Calculated properties

crystal, space group, case, theory, remark, result
GeSiCSn, Pmm2, at 8 GPa, PBE, -, longest center-to-vertex distance in the Ge coordination polyhedron 2.649 angstrom; ΔV/V0 -7.573 %
Na2MgGeO4, C2/m, +3% biaxial strain in the (001) plane, PBEsol, -, longest center-to-vertex distance in the Ge coordination polyhedron 2.033 angstrom; lattice strain Δd/d0 of the (001) planes -1.205 %
TiNbGe2, Cmmm, -1% biaxial strain in the (001) plane, r2SCAN, -, longest center-to-vertex distance in the Ge coordination polyhedron 3.062 angstrom; lattice strain Δd/d0 of the (001) planes 0.938 %
monoclinic ordered Sn0.5GeSi1.5N4, Pm, -2% strain applied along the [001] axis, PBE, -, longest center-to-vertex distance in the Ge coordination polyhedron 1.888 angstrom; mean strain normal to the load axis 0.549 %
Ni2GeSi, P21/m, +1.6% biaxial strain in the (100) plane, PBEsol, -, longest center-to-vertex distance in the Ge coordination polyhedron 2.799 angstrom; lattice strain Δd/d0 of the (100) planes -1.410 %
monoclinic GeSi2N4, P21/m, +1% strain applied along the [010] axis, PBEsol, -, longest center-to-vertex distance in the Ge coordination polyhedron 1.852 angstrom; mean strain normal to the load axis -0.195 %
monoclinic Pb7GeO8, Cm, +1% equibiaxial strain in (001), rev-vdW-DF2, -, longest center-to-vertex distance in the Ge coordination polyhedron 1.949 angstrom; lattice strain Δd/d0 of the (001) planes -0.992 %
SnSi4Ge5, Cm, +1.6% uniaxial strain along [001], PBEsol, -, longest center-to-vertex distance in the Ge coordination polyhedron 2.647 angstrom; mean strain normal to the load axis -0.266 %
monoclinic ordered Sn0.25Ge0.625Si0.125, Pm, +3% strain applied along the [100] axis, PBEsol, -, longest center-to-vertex distance in the Ge coordination polyhedron 2.650 angstrom; mean strain normal to the load axis -0.662 %
monoclinic ordered Sn0.25Ge0.375Si0.375, Cm, +1% strain applied along the [100] axis, PBEsol, -, longest center-to-vertex distance in the Ge coordination polyhedron 2.629 angstrom; mean strain normal to the load axis -0.181 %
monoclinic SnGeBi2Te5, Cm, +1.2% strain applied along the [100] axis, PBEsol, -, longest center-to-vertex distance in the Ge coordination polyhedron 3.168 angstrom; mean strain normal to the load axis -0.275 %
Ge3Si5, Amm2, +4.5% biaxial strain in the (001) plane, r2SCAN, -, longest center-to-vertex distance in the Ge coordination polyhedron 2.454 angstrom; lattice strain Δd/d0 of the (001) planes -3.297 %
monoclinic Ge2SiN4, Cc, -2.4% equibiaxial strain in (001), PBEsol, -, longest center-to-vertex distance in the Ge coordination polyhedron 1.861 angstrom; lattice strain Δd/d0 of the (001) planes 1.472 %
monoclinic ordered Sn0.5Ge0.5O2, P21/c, +1% equibiaxial strain in (001), PBEsol, -, longest center-to-vertex distance in the Ge coordination polyhedron 1.976 angstrom; lattice strain Δd/d0 of the (001) planes -0.721 %
orthorhombic ordered Si0.5Ge0.5, Pmma, -, PBE, -, longest center-to-vertex distance in the Ge coordination polyhedron 2.470 angstrom
monoclinic W3GeSi5, Cm, -3% equibiaxial strain in (010), PBEsol, -, longest center-to-vertex distance in the Ge coordination polyhedron 2.643 angstrom; lattice strain Δd/d0 of the (010) planes 1.098 %
monoclinic ordered NiGe0.125Si0.875, Pm, +1% equibiaxial strain in (100), PBEsol, -, longest center-to-vertex distance in the Ge coordination polyhedron 2.740 angstrom; lattice strain Δd/d0 of the (100) planes -0.974 %
RuCoNi2Ge4, Pm, +3% biaxial strain in the (001) plane, PBEsol, -, longest center-to-vertex distance in the Ge coordination polyhedron 2.868 angstrom; lattice strain Δd/d0 of the (001) planes -2.006 %
monoclinic SnSi3CGe3, Cm, -0.75% equibiaxial strain in (001), PBE, -, longest center-to-vertex distance in the Ge coordination polyhedron 2.666 angstrom; lattice strain Δd/d0 of the (001) planes 0.591 %
orthorhombic ordered Cu3Sn0.5Si0.25Ge0.25, Fmm2, -3% equibiaxial strain in (010), PBE, -, longest center-to-vertex distance in the Ge coordination polyhedron 2.900 angstrom; lattice strain Δd/d0 of the (010) planes 4.681 %
monoclinic ordered Zr0.5Ti0.5Si0.5Ge0.5, Pm, under 8 GPa, PBEsol, -, longest center-to-vertex distance in the Ge coordination polyhedron 3.223 angstrom; ΔV/V0 -5.706 %
orthorhombic ordered Zr0.5Ti0.5Ge, Amm2, -1.5% strain applied along the [100] axis, PBE, -, longest center-to-vertex distance in the Ge coordination polyhedron 3.272 angstrom; mean strain normal to the load axis 0.673 %
orthorhombic PbGe7, Pmm2, -, r2SCAN, -, longest center-to-vertex distance in the Ge coordination polyhedron 2.690 angstrom
Cu2GeTe3, Imm2, -1% biaxial strain in the (100) plane, PBEsol, -, longest center-to-vertex distance in the Ge coordination polyhedron 2.695 angstrom; lattice strain Δd/d0 of the (100) planes 0.984 %
orthorhombic ordered Si0.125Ge0.875, Amm2, -, PBE, -, longest center-to-vertex distance in the Ge coordination polyhedron 2.498 angstrom
orthorhombic nickel digermanide, Cmce, +2% equibiaxial strain in (001), r2SCAN, -, longest center-to-vertex distance in the Ge coordination polyhedron 3.111 angstrom; lattice strain Δd/d0 of the (001) planes -1.222 %
orthorhombic Pt4Ni2Ge3, Amm2, +1% strain applied along the [001] axis, PBEsol, doubtful, longest center-to-vertex distance in the Ge coordination polyhedron 2.688 angstrom
monoclinic Si3CGe2, Cm, +1% equibiaxial strain in (010), PBEsol, -, longest center-to-vertex distance in the Ge coordination polyhedron 2.507 angstrom; lattice strain Δd/d0 of the (010) planes -0.879 %
monoclinic In2GeHfO7, Cm, -3% equibiaxial strain in (001), PBEsol, -, longest center-to-vertex distance in the Ge coordination polyhedron 1.785 angstrom; lattice strain Δd/d0 of the (001) planes 3.269 %
TiNbGe2Si2, C2, -0.8% biaxial strain in the (100) plane, PBE, -, longest center-to-vertex distance in the Ge coordination polyhedron 3.316 angstrom; lattice strain Δd/d0 of the (100) planes 0.349 %
monoclinic ordered Ge0.5Sn0.25Si0.25O2, Pm, +1% equibiaxial strain in (001), PBEsol, -, longest center-to-vertex distance in the Ge coordination polyhedron 1.928 angstrom; lattice strain Δd/d0 of the (001) planes -1.141 %
monoclinic GeSi5, P2/m, under 3 GPa, PBEsol, -, longest center-to-vertex distance in the Ge coordination polyhedron 2.416 angstrom; ΔV/V0 -3.073 %